rutile GeO2, Al_i defect, charge +3, no free-carrier scattering, 1e20 defects/cm³, averaged over directions by r²SCAN + T-matrix and Boltzmann transport (remark: this method missed its lab check on dopants that give free carriers; the defect's scattering is probably a little low) → phonon thermal conductivity degradation (T = 300 K) 42 %, defect contribution to the thermal resistivity at room temperature 13 m K/kW
3C-SiC, Fe_C defect, charge +3, 3 unpaired electrons, Fe relaxed off the site, like an interstitial beside a vacancy, no free-carrier scattering, 1e20 defects/cm³ by r²SCAN + T-matrix and Boltzmann transport (remark: this method missed its lab check on dopants that give free carriers; the defect's scattering is probably a little low; leaves out scattering by the defect's spin or reorientation; may not be converged in the phonon mesh) → phonon thermal conductivity degradation (T = 300 K) 64 %, defect contribution to the thermal resistivity at room temperature 3.5 m K/kW
zinc-blende GeSi, Cr_i defect, ordered model, charge +1, 5 unpaired electrons, no free-carrier scattering, 1e20 defects/cm³ by PBEsol (partly with r²SCAN force constants) + T-matrix and Boltzmann transport (remark: the same calculation in r2SCAN missed its lab check on dopants that give free carriers; leaves out scattering by the defect's spin or reorientation; the real, disordered material conducts heat much less well) → phonon thermal conductivity degradation (T = 300 K) 50 %, defect contribution to the thermal resistivity at room temperature 9.2 m K/kW
ZnInGaO4 in R3m, As_O defect, ordered model, (1 Ga + 3 Zn)-coordinated O site, charge -1, no free-carrier scattering, 1e20 defects/cm³, averaged over directions by HSE06 (partly with r²SCAN force constants) + T-matrix and Boltzmann transport (remark: the same calculation in r2SCAN missed its lab check on dopants that give free carriers; the defect's scattering is probably a little low; the change in the bonds probably reaches beyond the atoms calculated; the real, disordered material conducts heat much less well; probably a little high, from the phonon mesh) → phonon thermal conductivity degradation (T = 300 K) 30 %, defect contribution to the thermal resistivity at room temperature 17 m K/kW
zinc-blende GaSb in F-43m, Hf_Ga defect, charge +1, no free-carrier scattering, 1e20 defects/cm³ by PBEsol (partly with r²SCAN force constants) + T-matrix and Boltzmann transport (remark: the same calculation in r2SCAN missed its lab check on dopants that give free carriers; the defect's scattering is probably a little low; the host's gap nearly or wholly closes in this functional) → phonon thermal conductivity degradation (T = 300 K) 62 %, defect contribution to the thermal resistivity at room temperature 54 m K/kW
diamond cubic Si, Se_Si defect, neutral, 1e20 defects/cm³ by r²SCAN + T-matrix and Boltzmann transport (remark: this method missed its lab check; rough, as its electronic state depends on the k-points; sensitive to a small gap between the defect's levels) → phonon thermal conductivity degradation (T = 300 K) 59 %, defect contribution to the thermal resistivity at room temperature 8.9 m K/kW
wurtzite InN in P6_3mc, W_In defect, charge +3, no free-carrier scattering, 1e20 defects/cm³, averaged over directions by HSE06 (partly with r²SCAN force constants) + T-matrix and Boltzmann transport (remark: the same calculation in r2SCAN missed its lab check on dopants that give free carriers; the defect's scattering is probably a little low; from a small supercell, whose images affect the defect strongly) → phonon thermal conductivity degradation (T = 300 K) 59 %, defect contribution to the thermal resistivity at room temperature 11 m K/kW
zinc-blende GaAs in F-43m, Pt_i defect, neutral, 1e20 defects/cm³ by HSE06 (partly with r²SCAN force constants) + T-matrix and Boltzmann transport (remark: the same calculation in r2SCAN missed its lab check; rough, as an atom is too loosely held to be harmonic) → phonon thermal conductivity degradation (T = 300 K) 61 %, defect contribution to the thermal resistivity at room temperature 34 m K/kW
zinc-blende InAs in F-43m, Cd on In's site, charge -1, no free-carrier scattering, 1e20 defects/cm³ by PBEsol (partly with r²SCAN force constants) + T-matrix and Boltzmann transport (remark: the same calculation in r2SCAN missed its lab check on dopants that give free carriers; the defect's scattering is probably a little low; the host's gap nearly or wholly closes in this functional) → phonon thermal conductivity degradation (T = 300 K) 16 %, defect contribution to the thermal resistivity at room temperature 8.8 m K/kW